First-principles data

PBEsol predicts that a neutral iridium monovacancy (next to 11 Ir and 1 Ru) in Ru-Ir compound RuIr6 (C2/m, No. 12) (28-atom cell) has a mean outward NN displacement Δr around the defect of -0.024 Å and a greatest distance moved by any host atom of 0.035 Å.
rev-vdW-DF2 predicts that neutral germanium on the selenium site in rhombohedral germanium selenide (32-atom cell) has a mean outward NN displacement Δr around the defect of -0.053 Å and a greatest distance moved by any host atom of 0.093 Å.
PBE gives a neutral single vacancy in platinum (Pt) (I4/mmm, No. 139) (under -1% of biaxial strain in the (001) plane, 27-atom cell) a mean outward NN displacement Δr around the defect of -0.063 Å and a greatest distance moved by any host atom of 0.067 Å.
PBE+D3(BJ) predicts that a neutral sulfur monovacancy in NbWS2Se2 (P-6m2, No. 187) (24-atom cell) has a mean outward NN displacement Δr around the defect of -0.023 Å and a greatest distance moved by any host atom of 0.036 Å.
PBEsol predicts that a neutral Sb vacancy (site 3 of 6) in GaAl5Sb6 (Pm) (24-atom cell) has a mean outward NN displacement Δr around the defect of -0.254 Å and a greatest distance moved by any host atom of 0.806 Å.
PBE+D3(BJ) predicts that a neutral Te vacancy (site 2 of 5) in BiSb3STe5 (Cm) (30-atom cell) has a mean outward NN displacement Δr around the defect of -0.157 Å and a greatest distance moved by any host atom of 0.202 Å.
r²SCAN gives neutral bismuth on the sulfur site in beta-potassium bismuth sulfide (28-atom cell) a mean outward NN displacement Δr around the defect of 0.165 Å and a greatest distance moved by any host atom of 0.315 Å.
PBE gives a neutral aluminum monovacancy (site 2 of 2) in InGaAl2N4 (indium gallium aluminum nitride) (P222_1, No. 17) (32-atom cell) a mean outward NN displacement Δr around the defect of 0.231 Å and a greatest distance moved by any host atom of 0.237 Å.
PBEsol predicts that a neutral cadmium monovacancy (site 3 of 3) in Cd3Zn5S4Se4 (P1, No. 1) (32-atom cell) has a mean outward NN displacement Δr around the defect of -0.199 Å and a greatest distance moved by any host atom of 0.285 Å.
PBE predicts that a neutral silicon monovacancy in TiSi2O6 (C222, No. 21) (36-atom cell) has a mean outward NN displacement Δr around the defect of -0.292 Å and a greatest distance moved by any host atom of 1.194 Å.
PBEsol predicts that a neutral antimony monovacancy in La2SbBi (R-3m, No. 166) (28-atom cell) has a mean outward NN displacement Δr around the defect of 0.063 Å and a greatest distance moved by any host atom of 0.064 Å.
PBE predicts that a neutral O vacancy (site 1 of 2) in Na2CO3 (P-1) (36-atom cell) has a mean outward NN displacement Δr around the defect of -0.230 Å and a greatest distance moved by any host atom of 0.426 Å.
r2SCAN+D3(BJ) gives neutral selenium on the tin site in ZrSnS3Se (P3m1, No. 156) (24-atom cell) a mean outward NN displacement Δr around the defect of -0.012 Å and a greatest distance moved by any host atom of 0.047 Å.
PBEsol predicts that a neutral yttrium monovacancy in YSc4N5 (yttrium scandium nitride) (I4/m, No. 87) (40-atom cell) has a mean outward NN displacement Δr around the defect of 0.091 Å and a greatest distance moved by any host atom of 0.110 Å.
PBE predicts that a neutral O vacancy (site 3 of 4) in Sn2GeSiO8 (Cmm2) (24-atom cell) has a mean outward NN displacement Δr around the defect of -0.045 Å and a greatest distance moved by any host atom of 0.313 Å.
r²SCAN predicts that a neutral C vacancy in Ge5C3 (P-43m) (32-atom cell) has a mean outward NN displacement Δr around the defect of 0.035 Å and a greatest distance moved by any host atom of 0.395 Å.
PBE gives a neutral O vacancy (next to 1 Al and 1 Ta) in Ba2AlTaO6 (P4/mmm) (40-atom cell) a mean outward NN displacement Δr around the defect of 0.188 Å and a greatest distance moved by any host atom of 0.189 Å.
r²SCAN predicts that a neutral Ru-on-Nb antisite in Nb2RuPt (P4/mmm) (32-atom cell) has a mean outward NN displacement Δr around the defect of -0.079 Å and a greatest distance moved by any host atom of 0.209 Å.
PBE predicts that a neutral sulfur monovacancy (site 3 of 3) in Cd3ZnS3Se (P3m1, No. 156) (32-atom cell) has a mean outward NN displacement Δr around the defect of -0.212 Å and a greatest distance moved by any host atom of 0.461 Å.
PBEsol gives a neutral As vacancy (site 2 of 2) in Ga4PAs3 (Pmm2) (32-atom cell) a mean outward NN displacement Δr around the defect of -0.211 Å and a greatest distance moved by any host atom of 0.508 Å.
PBEsol gives neutral vanadium on the silicon site (next to 1 Co and 3 Ni) in V2CoNiSi2 (vanadium cobalt nickel silicide) (R3m, No. 160) (24-atom cell) a mean outward NN displacement Δr around the defect of 0.083 Å and a greatest distance moved by any host atom of 0.113 Å.
PBEsol predicts that neutral selenium on the copper site in pyrite-type copper diselenide (24-atom cell) has a mean outward NN displacement Δr around the defect of 0.142 Å and a greatest distance moved by any host atom of 0.143 Å.
PBEsol predicts that neutral indium on the lithium site in lithium indium telluride (LiInTe2) (P3m1, No. 156) (36-atom cell) has a mean outward NN displacement Δr around the defect of 0.095 Å and a greatest distance moved by any host atom of 0.142 Å.
PBE gives a neutral arsenic monovacancy in RuSbAs (Pmn2_1, No. 31) (under -1% of biaxial strain in the (010) plane (on the ordered crystal's own axes), 24-atom cell) a mean outward NN displacement Δr around the defect of -0.001 Å and a greatest distance moved by any host atom of 0.261 Å.
PBE+D3(BJ) gives a neutral selenium monovacancy in ordered SnS1.5Se0.5 (P3m1, No. 156) (24-atom cell) a mean outward NN displacement Δr around the defect of -0.001 Å and a greatest distance moved by any host atom of 0.621 Å.
PBE+D3(BJ) gives neutral sulfur on the tellurium site in WSTe (P-6m2, No. 187) (under -1.2% of biaxial strain in the (0001) plane, 24-atom cell) a mean outward NN displacement Δr around the defect of -0.042 Å and a greatest distance moved by any host atom of 0.045 Å.
PBEsol predicts that a neutral yttrium monovacancy in Y-Ru-Co compound Y2Ru3Co (R-3m, No. 166) (24-atom cell) has a mean outward NN displacement Δr around the defect of -0.046 Å and a greatest distance moved by any host atom of 0.339 Å.
r²SCAN predicts that a neutral tellurium monovacancy in rock salt lead telluride (32-atom cell) has a mean outward NN displacement Δr around the defect of -0.148 Å and a greatest distance moved by any host atom of 0.536 Å.
PBEsol gives neutral cobalt on the silicon site (next to 7 Co, 3 Ge and 3 Si) in ordered CoGe0.5Si0.5 (P2_1, No. 4) (32-atom cell) a mean outward NN displacement Δr around the defect of 0.001 Å and a greatest distance moved by any host atom of 0.158 Å.
PBEsol predicts that neutral germanium on the silicon site in SnGe3Si2N8 (C2, No. 5) (28-atom cell) has a mean outward NN displacement Δr around the defect of 0.091 Å and a greatest distance moved by any host atom of 0.102 Å.
r²SCAN predicts that a neutral oxygen monovacancy in magnesite (magnesium carbonate) (40-atom cell) has a mean outward NN displacement Δr around the defect of -0.168 Å and a greatest distance moved by any host atom of 0.168 Å.
r²SCAN predicts that a neutral phosphorus monovacancy (site 1 of 2) in Al6P5N (P31m, No. 157) (36-atom cell) has a mean outward NN displacement Δr around the defect of -0.167 Å and a greatest distance moved by any host atom of 0.363 Å.